Computed values

When neutral antisite Ta on the Mg sublattice in tetragonal Ir2TaMg (P4/mmm) (32 atoms per supercell) is calculated with v2-sregTM, the DOS within ~0.4 eV of EF is 0.573 states/eV per atom.
When a (11-20) slab of rhombohedral Cu2NiSr (R3m) (6.2 Å thick film) is calculated with r2SCAN, the surface energy σ is 1.20 J/m^2.
We ran PBEsol on an In substitutional on Pd (site 2 of 3) in rhombohedral Pd3RhTe6 (R3) (1-in-12 replacement) and found that its a is 6.972 Å, its lattice constant c is 17.11 Å, its average bond length at the dopant site (7 nearest neighbors) is 3.049 Å and its relative change in volume per atom is 3.170 %.
We ran r2SCAN on a neutral S vacancy defect in monoclinic Ga2SSe2 (Cm) (vs. pure elements, 30 atoms/cell) and found that its formation enthalpy is 3.24 eV.
When tetragonal Al3ZnY4 (P4/mmm) is calculated with MACE-MPA-0 (machine-learned potential), the elastic stiffness c44 is 53.75 GPa and the Poisson's ratio νH in the Hill approximation is 0.258.
We ran r2SCAN on orthorhombic MoZrSi (Pnma) and found that its volumetric mass density is 7.068 g cm⁻³, its avg. NN distance rNN is 2.599 Å, its a is 6.986 Å, its lattice constant b is 3.523 Å, its lattice constant c is 8.219 Å and its average distance from Zr to its 9 nearest neighbors is 2.904 Å.
When a neutral Nb vacancy defect in trigonal NbTa7N4 (P3m1) (vs. pure elements, 48 atoms/cell) is calculated with r2SCAN+SOC (remark: doubtful: it includes the strain energy of another functional's geometry), the formation enthalpy is 2.60 eV.
When a (10-10) slab of hexagonal Al3AuLa3Si2 (P-62m) (6.2 Å thick film) is calculated with r2SCAN+SOC (remark: doubtful: it includes the strain energy of another functional's geometry), the surface energy σ is 0.94 J/m^2.
We ran WC on a Sb substitutional on Bi (next to 6 Hf) in trigonal Bi2ZrHf3P2 (P3m1) (25% Sb doping) and found that its DOS within ~0.4 eV of EF is 0.327 states/eV per atom.
When a Co substitutional on Ni (9-fold site) in hexagonal Ni12Yb2As7 (P-6) (8.33% Co doping) is calculated with r2SCAN, the a is 9.313 Å, the lattice constant c is 3.758 Å, the average bond length at the dopant site (9 nearest neighbors) is 2.530 Å and the relative change in volume per atom is -0.345 %.
We ran HSE06 on a (001) slab of tetragonal TiZrGe (I4/mmm) (7.4 Å thick film) and found that its theoretical electronic band gap is 0.00 eV.
When a neutral Mg vacancy defect in monoclinic MgCa4 (Cc) (30 atoms per supercell) is calculated with HISS, the DOS within ~0.4 eV of EF is 0.817 states/eV per atom.
When monoclinic Ni2TiTe3 (P21/m) is calculated with r2SCAN+D3(BJ), the volume is 22.2 Å³ per atom.
When a (110) slab of tetragonal Cu5Mo (P4/mmm) (7.2 Å thick film) is calculated with PBEsol, the DOS within ~0.2 eV of EF is 0.538 states/eV per atom.
When cubic AlMnCrMo (F-43m) is calculated with r2SCAN (remark: doubtful), the DOS within ~0.4 eV of EF is 0.578 states/eV per atom, the spin polarization around the Fermi energy is -78.56 % and the maximum spin magnetic moment on a single atom is 1.752 μ_B.
We ran vdW-DF-C09 on CrSb3S8 (R-3m) and found that its net magnetization is 0.12 μB/atom.